Simulation summary

PBEsol run on Co1 Ga1 Nb1 Rh1 (space group F4̄3m), (110) slab, d_slab = 8.6 Å finished: density of states N(E) averaged over approximately E_F ± 0.2 eV = 0.840 states/eV per atom, near-E_F spin polarization = 2.42 %, largest local magnetic moment (spin contribution) = 0.384 Bohr magnetons
PBEsol run on Ag1 Cl3 Mg1 (space group P3̄1m), (101̄0) slab, d_slab = 11.4 Å finished: EA = 4.05 eV
PBEsol run on Nb1 Sn1 Ti1 V1 (space group F4̄3m), neutral Nb-on-Ti antisite defect, 32-atom simulation cell, with respect to the elemental phases finished: energy of formation = 0.82 eV
r2SCAN+D4 run on ordered In₀.₆Ga₀.₄N (space group Imm2), neutral N vacancy defect (site 1 of 3), 30-atom simulation cell, with respect to the elemental phases finished: energy of formation = 2.57 eV